B4N2AsSb (space group P-4m2, no. 115) by PBEsol => formation enthalpy 0.34 eV atom⁻¹
BiRuO3 (space group Pm-3m, no. 221) by RPA@r²SCAN => formation enthalpy -0.77 eV atom⁻¹
Sr2MgCl6 (space group C2/m) by PBEsol+D3(BJ) (remark: doubtful: it includes the strain energy of another functional's geometry) => formation enthalpy -2.41 eV atom⁻¹
CaSbAsO6 (space group P312, no. 149) by revTPSS => formation enthalpy -1.87 eV atom⁻¹